When monoclinic potassium hexabromostannate is calculated with PET-MAD-S 1.6 (machine-learned potential), the atomic volume is 33.4 A^3/atom.
When CdNiCl4 (cadmium nickel chloride) (C2/m) is calculated with rVV10, the hole effective mass m_h* harmonically averaged over directions is 1.405 mₑ, the G_VRH is 13.61 GPa, the aggregate Young's modulus Y (VRH) is 35.24 GPa, the maximum local spin moment is 1.495 μB and the Poisson's ratio (Voigt–Reuss–Hill average) is 0.294.